Simulation summary

compound; space group; case; theory; median mean free path of heat carriers [nm]; median speed of heat-carrying phonons [km/s]; median phonon scattering time for heat-carrying modes [ps]
α-AgSbS2; C2/c; at 300 K; r2SCAN; 21; 1.3; 14